At the PET-OMAD-S (machine-learned potential) level, Ge₂SSeSn₂Te₂ (space group Pm, #6) shows a Voigt–Reuss–Hill shear modulus of 20.18 GPa, a VRH-averaged elastic modulus E of 51.66 GPa, a maximum phonon frequency at Γ (simulation cell) of 206.8 cm-1, an excess enthalpy over a mechanical mixture of R3m GeSnSTe and R3m GeSnSeTe of 2.239 meV/atom, a Poisson's ratio (Voigt–Reuss–Hill average) of 0.280 and an isotropic aggregate V_P of 3.305 km s⁻¹. At the SevenNet-0 (machine-learned potential) level, AlGaTi₁₂Zn₂ (space group Fm3̄, #202) shows a Voigt–Reuss–Hill shear modulus of 18.15 GPa, a VRH-averaged elastic modulus E of 51.50 GPa, a maximum phonon frequency at Γ (simulation cell) of 245.3 cm-1, an excess enthalpy over a mechanical mixture of Pm3̄ Ti₆ZnGa and Pm3̄ Ti₆ZnAl of -0.143 meV/atom, a Poisson's ratio (Voigt–Reuss–Hill average) of 0.419 and an isotropic aggregate V_P of 5.043 km s⁻¹. At the Stillinger-Weber (force field) level, CdZn3Se2Te2 (space group P3m1) shows a Voigt–Reuss–Hill shear modulus of 28.13 GPa, a VRH-averaged elastic modulus E of 73.85 GPa, a C11 of 105.1 GPa, a C12 of 50.31 GPa, a C13 of 42.80 GPa and a C33 of 108.7 GPa. According to HSE06, Ag₃As₂K₃ (space group R3̄m, #166) has a Voigt–Reuss–Hill shear modulus of 10.41 GPa, a VRH-averaged elastic modulus E of 27.21 GPa, a C11 of 40.59 GPa, a C12 of 11.40 GPa, a C13 of 15.78 GPa and a C33 of 45.88 GPa. According to PET-OMat-S (machine-learned potential), Se₂Ta₂Te (space group Pm, #6) has a Voigt–Reuss–Hill shear modulus of 24.63 GPa, a VRH-averaged elastic modulus E of 58.96 GPa, a maximum phonon frequency at Γ (simulation cell) of 255.3 cm-1, a Poisson's ratio (Voigt–Reuss–Hill average) of 0.197, an isotropic aggregate V_P of 2.644 km s⁻¹ and a transverse acoustic velocity v_T in polycrystalline form of 1.625 km s⁻¹. According to PET-OMat-S (machine-learned potential), GaIr₂Ti (space group I4/mmm, #139) has a Voigt–Reuss–Hill shear modulus of 87.13 GPa, a VRH-averaged elastic modulus E of 231.6 GPa, a C11 of 307.7 GPa, a C12 of 185.7 GPa, a C13 of 188.9 GPa and a C33 of 289.6 GPa. According to PET-OMAD-S (machine-learned potential), B1 potassium iodide has a Voigt–Reuss–Hill shear modulus of 5.42 GPa, a VRH-averaged elastic modulus E of 14.16 GPa, a C11 of 27.90 GPa, a C12 of 4.41 GPa, a C44 of 3.03 GPa and a Poisson's ratio (Voigt–Reuss–Hill average) of 0.307. As measured, KI (Fm-3m) has a shear modulus of 6.21 GPa, a Young's modulus of 14 GPa, a C11 of 27.1 GPa (cubic, single crystal, 300 K), a C12 of 4.3 GPa (rocksalt), a C44 of 3.7 GPa (cubic, single crystal, 298 K) and a Poisson's ratio of 0.3. At the PET-OMat-S+D3(BJ) (machine-learned potential) level, Sb₂Se₂Te (space group C2/m, #12) shows a Voigt–Reuss–Hill shear modulus of 17.86 GPa, a VRH-averaged elastic modulus E of 45.71 GPa, a maximum phonon frequency at Γ (simulation cell) of 191.5 cm-1, an excess enthalpy over a mechanical mixture of R3̄m Sb₂Te₃ and R3̄m Sb₂Se₃ of -8.861 meV/atom, a Poisson's ratio (Voigt–Reuss–Hill average) of 0.280 and an isotropic aggregate V_P of 3.062 km s⁻¹. According to MACE-MPA-0 (machine-learned potential), Ba₂NiO₆Pt (space group P3m1, #156) (remark: doubtful) has a Voigt–Reuss–Hill shear modulus of 28.89 GPa, a VRH-averaged elastic modulus E of 78.01 GPa, a maximum phonon frequency at Γ (simulation cell) of 597.9 cm-1, an excess enthalpy over a mechanical mixture of P63mc BaNiO₃ and P63mc BaPtO₃ of 4.155 meV/atom and a Poisson's ratio (Voigt–Reuss–Hill average) of 0.350. At the PET-OMat-S (machine-learned potential) level, Li2MgCd3Sc2Te8 (space group C2) shows a Voigt–Reuss–Hill shear modulus of 6.98 GPa, a VRH-averaged elastic modulus E of 19.34 GPa, a maximum phonon frequency at Γ (simulation cell) of 280.8 cm-1, an excess enthalpy over a mechanical mixture of I4̄2m LiCd₂ScTe₄ and I4̄2m LiMg₂ScTe₄ of 0.227 meV/atom, a Poisson's ratio (Voigt–Reuss–Hill average) of 0.386 and an isotropic aggregate V_P of 2.919 km s⁻¹. At the PBEsol level, AlGaNa₂O₄ (space group I4̄, #82) shows a Voigt–Reuss–Hill shear modulus of 34.76 GPa, a VRH-averaged elastic modulus E of 90.47 GPa, a C11 of 155.4 GPa, a C12 of 46.38 GPa, a C13 of 67.07 GPa and a C33 of 69.60 GPa. According to PET-OMat-S (machine-learned potential), Fe₃MnNi₆ (space group P2₁/m, #11) has a Voigt–Reuss–Hill shear modulus of 82.20 GPa, a VRH-averaged elastic modulus E of 212.4 GPa, a Poisson's ratio (Voigt–Reuss–Hill average) of 0.292, an isotropic aggregate V_P of 5.750 km s⁻¹, a transverse acoustic velocity v_T in polycrystalline form of 3.117 km s⁻¹ and a Debye temperature derived from elastic moduli of 461.8 K.